Relaxed structures from a DFT study of WF6 adsorbed on AlN(10-10), with one NH2 on each top Al and one H on each top N

They can include metastable forms and reference structures, such as a clean host or a free molecule. Learned potentials proposed many of the starting structures, and made any amorphous part.

A slab (Al48F6H36N60W), relaxed in r2SCAN+rVV10 with the first 72 atoms held:
151
Lattice="10.556 0 0 -4.6852 8.7729 0 0 0 35" pbc="T T F"
H 1.182 0.505 5
H 3.92 1.971 5
H 6.657 3.428 5
H -1.161 4.895 5
H 1.577 6.352 5
H 4.315 7.818 5
H 2.739 0.37 5.476
H 5.476 1.83 5.475
H 8.215 3.294 5.476
H 0.396 4.754 5.475
H 3.135 6.218 5.476
H 5.872 7.679 5.476
N 1.778 0.233 5.77
N 4.515 1.695 5.77
N 7.253 3.156 5.771
N -0.566 4.62 5.77
N 2.173 6.081 5.771
N 4.91 7.544 5.77
H 8.093 1.277 6.665
H 0.274 2.738 6.665
H 3.012 4.201 6.665
H 5.75 5.662 6.665
H -2.068 7.125 6.665
H 0.67 8.586 6.665
Al 1.391 0.721 7.49
Al 4.128 2.183 7.49
Al 6.866 3.645 7.49
Al -0.952 5.107 7.49
Al 1.786 6.569 7.49
Al 4.524 8.031 7.49
N 8.298 0.921 7.607
N 0.48 2.384 7.607
N 3.218 3.846 7.607
N 5.955 5.308 7.607
N -1.863 6.77 7.607
N 0.875 8.232 7.607
N 3.023 0.95 8.423
N 5.761 2.412 8.423
N -2.057 3.875 8.423
N 0.681 5.337 8.423
N 3.418 6.799 8.423
N -4.4 8.261 8.423
Al 6.633 0.752 8.457
Al 9.371 2.214 8.457
Al 1.553 3.676 8.457
Al 4.29 5.138 8.457
Al 7.028 6.6 8.457
Al -0.79 8.062 8.457
Al 0.003 0.001 10.213
N 6.924 0.212 10.232
Al 2.741 1.463 10.213
N -0.894 1.674 10.232
Al 5.479 2.925 10.213
N 1.843 3.136 10.232
Al -2.339 4.387 10.213
N 4.581 4.598 10.232
Al 0.398 5.849 10.213
N -3.237 6.06 10.232
Al 3.136 7.311 10.213
N -0.499 7.522 10.232
Al 5.278 0.001 11.131
N 1.648 0.213 11.116
Al 8.016 1.463 11.131
N 4.386 1.676 11.116
Al 0.198 2.925 11.131
N 7.124 3.138 11.116
Al 2.936 4.387 11.131
N -0.695 4.6 11.116
Al 5.673 5.849 11.131
N 2.043 6.062 11.116
Al -2.145 7.311 11.131
N 4.781 7.524 11.116
Al 1.371 0.73 12.908
N 8.294 0.946 12.927
Al 4.107 2.197 12.902
N 0.478 2.404 12.926
Al 6.847 3.654 12.905
N 3.208 3.869 12.922
Al -0.97 5.118 12.904
N 5.949 5.328 12.916
Al 1.766 6.579 12.907
N -1.866 6.793 12.919
Al 4.501 8.045 12.905
N 0.873 8.253 12.919
Al 6.645 0.729 13.821
N 3.021 0.95 13.798
Al -1.162 2.191 13.829
N 5.752 2.402 13.802
Al 1.567 3.649 13.837
N -2.057 3.861 13.794
Al 4.302 5.121 13.818
N 0.679 5.325 13.805
Al 7.037 6.585 13.814
N 3.409 6.798 13.813
Al -0.775 8.046 13.819
N 6.139 8.258 13.801
Al -0.003 0.008 15.592
N 6.927 0.215 15.627
Al 2.726 1.48 15.58
N -0.889 1.672 15.645
Al 5.454 2.958 15.573
N 1.83 3.13 15.642
Al -2.351 4.416 15.562
N 4.565 4.603 15.597
Al 0.382 5.866 15.574
N -3.237 6.06 15.588
Al 3.132 7.334 15.592
N -0.481 7.523 15.604
N 1.671 0.171 16.351
N 4.393 1.666 16.43
N 7.13 3.128 16.395
N -0.691 4.588 16.422
N 2.047 6.058 16.428
N 4.794 7.487 16.44
Al 8.006 1.49 16.484
Al 5.7 5.801 16.535
Al -2.131 7.286 16.517
Al 0.587 8.762 16.542
Al 0.199 2.917 16.595
Al 2.941 4.369 16.556
H 1.569 0.428 17.34
H 6.889 3.588 17.302
H -0.954 4.992 17.338
H 4.209 1.992 17.384
H 1.88 6.295 17.405
H 4.76 7.768 17.423
N 6.023 5.129 18.185
N -1.824 6.744 18.231
N 3.168 4.021 18.306
N 8.025 1.132 18.375
N 0.202 2.678 18.442
N 0.86 8.537 18.351
F 0.1 0.178 18.635
H 7.117 0.643 18.589
H -0.987 7.153 18.63
H 8.809 0.579 18.733
H 2.876 3.161 18.747
H 5.259 4.673 18.671
F 2.298 1.234 18.766
H 6.684 5.5 18.849
H 1.115 7.679 18.822
H 8.059 1.982 18.934
H -0.05 3.568 18.872
H -2.543 6.954 18.916
H 4.856 0.211 18.951
H 3.205 4.727 19.027
W 0.734 1.571 19.951
F 9.678 0.893 20.673
F -3.264 8.761 20.717
F 2.187 2.366 20.826
F -0.01 3.021 20.902

A slab (Al48F6H36N60W), relaxed in r2SCAN+rVV10 with the first 72 atoms held:
151
Lattice="10.556 0 0 -4.6852 8.7729 0 0 0 35" pbc="T T F"
H 1.182 0.505 5
H 3.92 1.971 5
H 6.657 3.428 5
H -1.161 4.895 5
H 1.577 6.352 5
H 4.315 7.818 5
H 2.739 0.37 5.476
H 5.476 1.83 5.475
H 8.215 3.294 5.476
H 0.396 4.754 5.475
H 3.135 6.218 5.476
H 5.872 7.679 5.476
N 1.778 0.233 5.77
N 4.515 1.695 5.77
N 7.253 3.156 5.771
N -0.566 4.62 5.77
N 2.173 6.081 5.771
N 4.91 7.544 5.77
H 8.093 1.277 6.665
H 0.274 2.738 6.665
H 3.012 4.201 6.665
H 5.75 5.662 6.665
H -2.068 7.125 6.665
H 0.67 8.586 6.665
Al 1.391 0.721 7.49
Al 4.128 2.183 7.49
Al 6.866 3.645 7.49
Al -0.952 5.107 7.49
Al 1.786 6.569 7.49
Al 4.524 8.031 7.49
N 8.298 0.921 7.607
N 0.48 2.384 7.607
N 3.218 3.846 7.607
N 5.955 5.308 7.607
N -1.863 6.77 7.607
N 0.875 8.232 7.607
N 3.023 0.95 8.423
N 5.761 2.412 8.423
N -2.057 3.875 8.423
N 0.681 5.337 8.423
N 3.418 6.799 8.423
N -4.4 8.261 8.423
Al 6.633 0.752 8.457
Al 9.371 2.214 8.457
Al 1.553 3.676 8.457
Al 4.29 5.138 8.457
Al 7.028 6.6 8.457
Al -0.79 8.062 8.457
Al 0.003 0.001 10.213
N 6.924 0.212 10.232
Al 2.741 1.463 10.213
N -0.894 1.674 10.232
Al 5.479 2.925 10.213
N 1.843 3.136 10.232
Al -2.339 4.387 10.213
N 4.581 4.598 10.232
Al 0.398 5.849 10.213
N -3.237 6.06 10.232
Al 3.136 7.311 10.213
N -0.499 7.522 10.232
Al 5.278 0.001 11.131
N 1.648 0.213 11.116
Al 8.016 1.463 11.131
N 4.386 1.676 11.116
Al 0.198 2.925 11.131
N 7.124 3.138 11.116
Al 2.936 4.387 11.131
N -0.695 4.6 11.116
Al 5.673 5.849 11.131
N 2.043 6.062 11.116
Al -2.145 7.311 11.131
N 4.781 7.524 11.116
Al 1.371 0.73 12.908
N 8.295 0.946 12.92
Al 4.107 2.197 12.904
N 0.479 2.405 12.923
Al 6.845 3.656 12.907
N 3.21 3.868 12.923
Al -0.973 5.118 12.905
N 5.95 5.329 12.92
Al 1.767 6.579 12.906
N -1.867 6.793 12.92
Al 4.503 8.043 12.904
N 0.871 8.253 12.916
Al 6.644 0.733 13.812
N 3.019 0.948 13.804
Al -1.165 2.193 13.819
N 5.749 2.407 13.807
Al 1.569 3.651 13.831
N -2.062 3.865 13.801
Al 4.304 5.118 13.825
N 0.675 5.324 13.802
Al -3.516 6.581 13.821
N 3.414 6.793 13.801
Al -0.773 8.044 13.82
N 6.145 8.255 13.805
Al 10.546 0.006 15.59
N 6.929 0.217 15.596
Al 2.731 1.481 15.581
N -0.885 1.671 15.618
Al 5.461 2.955 15.587
N 1.839 3.132 15.64
Al 8.196 4.411 15.575
N 4.566 4.601 15.615
Al 0.385 5.872 15.572
N -3.237 6.065 15.606
Al 3.126 7.335 15.577
N -0.487 7.527 15.605
N 1.663 0.185 16.392
N 4.392 1.659 16.434
N 7.139 3.109 16.413
N -0.686 4.576 16.424
N 2.045 6.063 16.409
N 4.784 7.496 16.438
Al 8.014 1.458 16.486
Al 0.199 2.899 16.542
Al -2.122 7.292 16.528
Al 0.617 8.755 16.543
Al 2.929 4.398 16.558
Al 5.688 5.817 16.555
H 6.913 3.516 17.34
H 1.828 6.434 17.346
H 1.557 0.46 17.37
H 4.237 1.926 17.409
H -0.923 4.949 17.354
H 4.651 7.824 17.399
F 8.276 1.022 18.087
N 6.048 5.187 18.213
N -1.774 6.786 18.244
N 1.019 8.286 18.259
N 0.332 2.679 18.441
N 2.952 4.139 18.352
H 1.082 3.369 18.633
H -0.817 6.851 18.57
H 1.89 8.651 18.632
H 6.852 5.505 18.737
H -0.524 3.087 18.817
H 5.311 4.912 18.846
F -4.501 8.759 18.824
H 3.202 3.315 18.878
F 2.347 1.331 18.952
H 2.976 4.93 18.982
H -2.363 7.102 19.005
H 0.321 8.401 18.981
W 0.765 1.225 20.114
F -0.876 2.069 20.528
H 3.146 0.379 20.797
F 1.453 2.794 20.875
N 2.171 0.213 21.001
F 10.445 0.084 21.334
H -2.686 8.489 21.862

A slab (Al48H36N60), relaxed in r2SCAN+rVV10 with the first 72 atoms held:
144
Lattice="10.556 0 0 -4.6852 8.7729 0 0 0 31" pbc="T T F"
H 1.182 0.505 5
H 3.92 1.971 5
H 6.657 3.428 5
H -1.161 4.895 5
H 1.577 6.352 5
H 4.315 7.818 5
H 2.739 0.37 5.476
H 5.476 1.83 5.475
H 8.215 3.294 5.476
H 0.396 4.754 5.475
H 3.135 6.218 5.476
H 5.872 7.679 5.476
N 1.778 0.233 5.77
N 4.515 1.695 5.77
N 7.253 3.156 5.771
N -0.566 4.62 5.77
N 2.173 6.081 5.771
N 4.91 7.544 5.77
H 8.093 1.277 6.665
H 0.274 2.738 6.665
H 3.012 4.201 6.665
H 5.75 5.662 6.665
H -2.068 7.125 6.665
H 0.67 8.586 6.665
Al 1.391 0.721 7.49
Al 4.128 2.183 7.49
Al 6.866 3.645 7.49
Al -0.952 5.107 7.49
Al 1.786 6.569 7.49
Al 4.524 8.031 7.49
N 8.298 0.921 7.607
N 0.48 2.384 7.607
N 3.218 3.846 7.607
N 5.955 5.308 7.607
N -1.863 6.77 7.607
N 0.875 8.232 7.607
N 3.023 0.95 8.423
N 5.761 2.412 8.423
N -2.057 3.875 8.423
N 0.681 5.337 8.423
N 3.418 6.799 8.423
N -4.4 8.261 8.423
Al 6.633 0.752 8.457
Al 9.371 2.214 8.457
Al 1.553 3.676 8.457
Al 4.29 5.138 8.457
Al 7.028 6.6 8.457
Al -0.79 8.062 8.457
Al 0.003 0.001 10.213
N 6.924 0.212 10.232
Al 2.741 1.463 10.213
N -0.894 1.674 10.232
Al 5.479 2.925 10.213
N 1.843 3.136 10.232
Al -2.339 4.387 10.213
N 4.581 4.598 10.232
Al 0.398 5.849 10.213
N -3.237 6.06 10.232
Al 3.136 7.311 10.213
N -0.499 7.522 10.232
Al 5.278 0.001 11.131
N 1.648 0.213 11.116
Al 8.016 1.463 11.131
N 4.386 1.676 11.116
Al 0.198 2.925 11.131
N 7.124 3.138 11.116
Al 2.936 4.387 11.131
N -0.695 4.6 11.116
Al 5.673 5.849 11.131
N 2.043 6.062 11.116
Al -2.145 7.311 11.131
N 4.781 7.524 11.116
Al 1.371 0.733 12.906
N 8.293 0.943 12.92
Al 4.109 2.195 12.906
N 0.475 2.405 12.92
Al 6.847 3.657 12.906
N 3.212 3.867 12.92
Al -0.971 5.119 12.906
N 5.95 5.329 12.92
Al 1.766 6.582 12.905
N -1.868 6.792 12.92
Al 4.504 8.043 12.906
N 0.87 8.254 12.92
Al 6.647 0.73 13.822
N 3.018 0.945 13.804
Al -1.171 2.192 13.823
N 5.756 2.407 13.805
Al 1.566 3.654 13.822
N -2.062 3.869 13.805
Al 4.304 5.117 13.822
N 0.676 5.331 13.804
Al -3.514 6.578 13.822
N 3.413 6.793 13.805
Al -0.777 8.041 13.822
N -4.405 8.255 13.805
Al -0.007 0.024 15.579
N 6.916 0.211 15.612
Al 2.731 1.487 15.579
N 9.655 1.673 15.612
Al 5.469 2.95 15.579
N 1.836 3.135 15.612
Al -2.35 4.411 15.58
N 4.574 4.598 15.612
Al 0.388 5.873 15.578
N 7.311 6.059 15.611
Al 3.126 7.335 15.579
N -0.507 7.522 15.612
N 1.664 0.198 16.429
N 4.402 1.66 16.429
N 7.14 3.121 16.429
N -0.679 4.584 16.428
N 2.058 6.046 16.428
N 4.797 7.508 16.428
Al 8.015 1.44 16.545
Al 0.197 2.903 16.544
Al 2.935 4.365 16.544
Al 5.673 5.828 16.545
Al -2.146 7.289 16.544
Al 0.591 8.752 16.544
H 1.484 0.568 17.371
H 4.221 2.03 17.37
H 6.958 3.492 17.371
H -0.859 4.954 17.37
H 1.877 6.415 17.371
H 4.615 7.88 17.37
N 8.208 0.845 18.264
N 0.391 2.313 18.265
N 3.129 3.774 18.265
N 5.869 5.234 18.264
N -1.954 6.694 18.264
N 0.781 8.16 18.265
H 7.558 0.124 18.561
H -0.256 1.591 18.564
H 2.482 3.05 18.56
H 5.217 4.515 18.561
H -2.603 5.97 18.555
H 0.132 7.437 18.559
H 5.57 0.034 19.035
H 8.317 1.492 19.033
H 0.497 2.963 19.032
H 3.23 4.423 19.034
H 5.976 5.882 19.033
H -1.852 7.338 19.036
